Computed values

* O-deficient site (V_O) with added N close to the a-Al2O3/a-InGa3Zn2O8 interface, 0.8 Å into the amorphous InGa3Zn2O8 from interface 2: HISS (remark: one site in one model; a lower structure may be missing; includes a wider rearrangement of the stack; not checked against measurements) ΔE of the passivation reaction with N2 molecules as reference, E_F = midgap of a-InGa3Zn2O8 (ΔE < 0 exothermic) 3.43 eV, reaction energy of passivation by NH3 with release of 3/2 H2, Fermi level at midgap of amorphous InGa3Zn2O8 (negative = exothermic) 4.66 eV
* O-deficient site (V_O) with added N close to the a-Al2O3/a-InGaZnO4 interface, 5.1 Å into the amorphous Al2O3 from interface 2: hybrid DFT (HSE06) (remark: one site in one model; includes a wider rearrangement of the stack; a lower structure may be missing; an unsure charge correction; not checked against measurements) ΔE of the passivation reaction with N2 molecules as reference, E_F = midgap of a-InGaZnO4 (ΔE < 0 exothermic) 2.37 eV, reaction energy of passivation by NH3 with release of 3/2 H2, Fermi level at midgap of amorphous InGaZnO4 (negative = exothermic) 3.49 eV